Compound & Space group & Functional & Atomic volume [Å³/atom] \\
\hline
Sr2Al2O5 & Ima2 & r²SCAN & 12.4 \\
Ca₄CdO₅ & No. 87 & HSE & 13.6 \\
SrPd₄Al & No. 123 & r²SCAN & 17.1 \\
Hf₃B₄Bi & No. 187 & r²SCAN & 13.1 \\
Be₂PN₃ & No. 44 & r2SCAN+rVV10 & 7.7 \\
Ti2CuAuSi2 & Pmc21 & r²SCAN & 14.6 \\
HfMo₂O₈ & No. 126 & r²SCAN & 14.9 \\
BiSb3Te6 & R3m & r2SCAN+D4 & 33.7 \\
Cu9Au2Ge & P4/mmm & r²SCAN & 12.8 \\
Sc₂ON & No. 123 & r²SCAN & 11.1 \\
MgPdIn & No. 216 & GGA-PBEsol & 20.8 \\
Cd7InP16 & P1 & r2SCANh & 23.4 \\